{"compound": "Ru2LaNaO8", "space_group": "P1, no. 1", "method": "r2SCAN meta-GGA", "field gradient Vzz (Na) [×10²¹ V/m²]": 0.63, "field gradient's asymmetry (Na)": 0.22, "quadrupole coupling size (Na) [MHz]": 1.58, "highest NQR line (Na) [MHz]": 0.794, "field gradient Vzz (La) [×10²¹ V/m²]": 9.96, "field gradient's asymmetry (La)": 0.32}
{"compound": "Zn2AuLa", "space_group": "Cmcm, no. 63", "method": "r2SCAN meta-GGA", "resistivity times mean free path along worst axis [×10⁻¹⁶ Ω m²]": 19.0}
{"compound": "NpSrLi2Cl8", "space_group": "P2/m, no. 10", "method": "r2SCAN+U", "electrons per atom (filled shells, Np 6d)": 2.1, "electrons per atom (filled shells, Np 5f)": 3.8, "band centre from the valence band top (filled shells, Np 5f) [eV]": -0.85, "electrons per atom (filled shells, Cl 3p)": 5.5, "band centre from the valence band top (filled shells, Cl 3p) [eV]": -1.45}
{"compound": "Sn2NbSc3C2", "space_group": "P3m1, no. 156", "method": "r2SCAN meta-GGA", "remark": "metallic, and in good metals electrons carry most of the heat", "bulk over shear modulus": 1.56, "longitudinal sound speed [km/s]": 6.05, "transverse sound speed [km/s]": 3.56, "mean sound speed [km/s]": 3.95, "Debye temperature [K]": 453, "minimum lattice thermal conductivity [W/(m K)]": 1.1}
{"compound": "ScAgFr2Br6", "space_group": "Fm-3m, no. 225", "method": "r2SCAN with spin–orbit coupling", "valence spin splitting [meV]": 0.00, "valence spin splitting coefficient α [eV Å]": 0.00, "conduction spin splitting [meV]": 0.00, "conduction spin splitting coefficient α [eV Å]": 0.00}
{"compound": "IrNiLa3", "space_group": "C2/m, no. 12", "method": "r2SCAN meta-GGA", "states at the Fermi level per eV per atom of its element (La 5d)": 0.77, "states at the Fermi level per eV per atom of its element (La 4f)": 0.076, "states at the Fermi level per eV per atom of its element (Ni 3d)": 0.20, "states at the Fermi level per eV per atom of its element (Ir 5d)": 0.14}
{"compound": "RbBaAlH6", "space_group": "F-43m", "method": "HSE06 hybrid DFT", "theoretical least direct gap [eV]": 4.19, "theoretical band gap with spin-orbit coupling [eV]": 3.94}
{"compound": "ZnAu4Ba2Si3", "space_group": "P-4m2, no. 115", "method": "r2SCAN meta-GGA", "states at Fermi level with spin-orbit coupling [per eV per atom]": 0.37}